Simulation summary

Formula; Space group; System; Functional; Remark; Result
tetragonal (P42/nmc) ZrO2 with Si on 6.25% of the cation sites and Ti on 6.25% of the cation sites; -; stress-free, one quasi-random Zr28Si2Ti2O64 cell; DFT (PBEsol); "not checked against measurements; the tetragonal cell is distorted, and is tetragonal only on average; the cell is held, and may deform if free"; one third of the trace of the optical dielectric tensor 5.54
the gas-phase reaction Ti(OEt)4 + H2O → Ti(OH)(OEt)3 + EtOH; -; -; r²SCAN-D4//PBE0-D3(BJ); "not checked against measurements; the saddle lies below the separated products; the barrier from the reactants' complex may be much higher"; one-step activation enthalpy at 298 K relative to the separated reactants -2.0 kJ mol⁻¹
gamma-ZrH; -; geometry optimized at the r²SCAN level; r2SCAN meta-GGA; -; Fermi velocity averaged over the Fermi surface 4.44 ×10⁵ m/s
4H-SiC; P63mc; interstitial Ni, in its lowest form at each charge; DD-r²SCAN; not checked against measurements; "minimum eigenvalue of the elastic dipole tensor P(q = +2), electron chemical potential at the VBM (positive for a defect that expands the host) 2.5 eV; P2 (principal elastic dipole components ordered P1 ≤ P2 ≤ P3, positive = expansive), q = +2, EF = E_VBM 15.4 eV; largest elastic dipole eigenvalue at charge +2, Fermi energy at the valence-band maximum (positive if the lattice expands) 15.4 eV"